Computed values

Formula & Symmetry & System & Theory & Result \\
\hline
B₄PAsSb₂ & Pmm2 & - & rSCAN & m_h* (harmonic average over directions) 0.225 m_0 \\
ordered Na₀.₅Li₀.₅S & P-6m2 & - & SevenNet-l3i5 (machine-learned potential) & lowest optical phonon frequency at Γ (imaginary shown as negative) 46.06 cm⁻¹ \\
NiCoIn₂Sb₂ & R3m & - & PET-OMat-S (machine-learned potential) & bulk modulus B_0 87 GPa \\
Cs2SeCl4Br2 & I4/mmm & -3% biaxial strain in the (001) plane & PBEsol & strain energy E_s 3.915 meV atom⁻¹; mean in-plane stress σ_∥ (positive = tensile) -0.720 GPa \\